| Formula | Case | Theory | Remark | Vertical level above valence band of amorphous HfO2 (charge -1 to -2) [eV] | Relaxation energy after the vertical transition (charge -1 to -2) [eV] | Mass-weighted displacement ΔQ between the charge states (-1/-2) [amu^½ Å] |
|---|---|---|---|---|---|---|
| interstitial O near the interface of amorphous HfO2 on amorphous SiO2 | 2.1 Å into the amorphous HfO2 from interface 2, bonded to 1 Hf + 1 Si at charge 0, bonded to 2 Hf + 1 Si at charge -2 | DFT-HSE06 | one site in one model; a metastable level; its depth differs with its charge; this method missed its lab check; includes rebonding | 3.67 | 2.03 | 7.2 |